Task: estimate the TASK result for carbon interstitial close to the amorphous Al2O3/amorphous InGaZn4O7 interface (5.7 Å into the amorphous InGaZn4O7 from interface 2, bonded to 3 O at charge +4, bonded to 1 In + 2 O at charge +2) (remark: one site in one model; a metastable level in HSE06; the glass itself may hold the carrier; includes a wider rearrangement of the stack; not converged with the cell's size; its depth differs with its charge; the same calculation in HSE06 missed its lab check).
Answer: +3/+2 trap level above the valence band edge of amorphous InGaZn4O7 0.48 eV

Task: estimate the PBEsol ΔSCF on r2SCAN+rVV10 geometries result for a Cl atom (bonded to Ti; one of 3 alike) of intact adsorbed TiCl4 on unpassivated germanium (100) in the p(2×2) tilted-dimer structure (at a coverage of 0.78/nm²) (remark: its lab check passed, but had no case like this).
Answer: Cl 2p3/2 core-level binding energy (CLBE, from the surface's pre-adsorption vacuum level, aligned to one measured peak) 203.09 eV

Task: estimate the r2SCAN on HSE06 geometries result for fluorine at the oxygen position next to yttrium at the germanium position (F(O)–Y(Ge)) in α-quartz GeO2 (charge +1, spin 1/2, about C1 symmetry, nucleus: Ge with 4 O at 1.71 to 1.77 Å, 4.03 Å from the atom with the most spin).
Answer: nuclear quadrupole coupling constant CQ of ⁷³Ge 27.5 MHz and ∫(ρ↑ − ρ↓) dV over the atom's Voronoi cell 0.000 electrons

Q: What does rev-vdW-DF2 give for AlH3(N(CH3)3) adsorbed on Al/Ir-terminated IrAl(110) precovered with 9.8 F per nm² (supercell area of 1.02 nm²) (remark: the surface itself rearranges; a bond is so stretched that an adsorbate may be little more than its pieces; the layer rearranges into a lower form than its reference; it may split as it lands; the layer has a lower arrangement that the search missed; the search may have missed a lower arrangement of the layer; may include a further rebuilding of the surface)?
A: The r_max(Al–H), adsorbate-internal bonds is 1.91 Å.

Task: estimate the harmonic transition-state theory on rev-vdW-DF2 result for the reaction Ru(EtCp)* + H* → Ru* + EtCpH* on Ru(10-15) (EtCpH: 1-ethylcyclopentadiene) (remark: this method missed its lab check on barriers; an adsorbate's ring lies on the surface, and has nearly left its metal; the saddle is only one stage's, and another may be higher; DFT didn't follow the whole path).
Answer: common logarithm of the rate constant of the forward reaction in s⁻¹ per site, at 200 °C and unit coverages -4.9, common logarithm of the rate constant of the forward reaction in s⁻¹ per site, at 300 °C and unit coverages -1.6 and common logarithm of the rate constant of the forward reaction in s⁻¹ per site, at 400 °C and unit coverages 0.7

Task: estimate the TASK result for In vacancy with 3 added H atoms near the amorphous HfO2/amorphous In2O3 interface (within non-crystalline In2O3, 3.0 Å from interface no. 1) (remark: one site in one model; the glass itself may hold the carrier; the same calculation in HSE06 missed its lab check).
Answer: +2/0 trap level above the valence band edge of amorphous In2O3 0.40 eV

Task: estimate the r2SCAN+rVV10 result for the reaction O-H* + Ti(OMe)4 → O-Ti(OMe)3* + MeOH (first ligand exchange) on α-cristobalite SiO2(101) surface with 4.9 single silanol groups/nm² (cell area 1.63 nm²).
Answer: newly formed Ti–O bond distance in the final state 1.85 Å

Task: estimate the PBEsol ΔSCF on r2SCAN+rVV10 geometries result for a C atom (in CO; bonded to O, and to 3 Ni of the surface) of reacted Mo(CO)6 (split into C5MoO5 (on Ni) and CO (on Ni)) on clean Ni(111) surface (at a coverage of 1.20/nm²) (remark: its lab check passed, but had no case like this; other products may be lower).
Answer: BE(C 1s) relative to the Fermi edge with single-line experimental calibration 285.41 eV

Q: What does r²SCAN give for an In atom (with a share of the trapped electrons; neighbours O at 2.21, 2.25, 2.26 and 2.28 Å; nearest metal In at 2.83 Å; 1.59 Å from the defect) at an O vacancy with one H 3.5 Å away (charge -1; as H on metal; the missing O was bonded to 3 In and 1 Ga; the metals nearest to the vacant site are In at 1.6 Å, In at 1.8 Å, In at 2.2 Å, Zn at 3.5 Å and Ga at 3.6 Å) in amorphous InGaZnO4 (remark: a learned potential made the glass; metals trap two of the electrons, and in HSE06 such forms are almost never as stable as charge +1)?
A: The excess s-electron population in the atomic sphere over that of the same atom in the absence of the defect is 0.20.

Q: What does r²SCAN give for Ge on Si's site near the interface of HfO2/SiO2 on Si(001) (0.2 Å into the amorphous HfO2 from interface 2, the first interface of SiO2 with HfO2, at a site bonded to 4 O, Fermi level at the VBM of Si, against Ge and Si) (remark: one site in one model; not checked against measurements)?
A: The ΔHf (q = 0) is 3.81 eV.

Q: What does PBEsol ΔSCF on r2SCAN geometries give for an O atom (bonded to 1 Hf at 1.97 Å and 2 Mo at 1.98 to 2.08 Å; 3.0 Å from the defect's centre; 1.3 Å outside the electrode's outer plane) at interstitial O (3.8 Å into the monoclinic HfO2(010) from the electrode's outer plane) in a stack of m-HfO2(010) between two Mo(110) contacts (5.6 extra O/nm²) (remark: atoms' shifts narrowly missed their lab check; one small model of the interface; includes a wider rearrangement of the stack; atoms move off their sites; the oxide's binding energies are probably too high)?
A: The O 1s XPS peak position in binding energy (EF = 0, calibrated to one measured peak) is 530.64 eV.

Q: What does TASK on r2SCAN+rVV10 geometries give for a hexagonal wurtzite Al0.67Sc0.33N(0001) slab between the Ti-terminated (111) surfaces of two TiN electrodes shorted together (N = 8 cation planes, zigzag-chain ordered alloy, rock-salt TiN electrodes strained to the film, abrupt, single domain, W monolayer in place of the first-plane electrode metal at the top interface, polarization pointing toward the bottom interface) (remark: the same calculation in HSE06 missed its lab check; the electrode is strained by up to 5.6%; an electrode reconstructed)?
A: The electron injection barrier at the electrode from which the polarization points away is 1.03 eV, the electron Schottky barrier height with polarization pointing toward the interface is 2.07 eV, the Schottky barrier for holes ΦBp (P away from the contact) is 3.00 eV and the hole barrier Φh at the interface with positive bound polarization charge is 1.96 eV.